DFT results

[r2SCAN] orthorhombic Y7Au2S2 (Imm2, no. 44), Au-197 Mossbauer data: Au Mössbauer ΔEQ = -2.38 mm/s, Au-site Vzz = -20.2 ×10²¹ V/m², EFG asymmetry (Au) = 0.84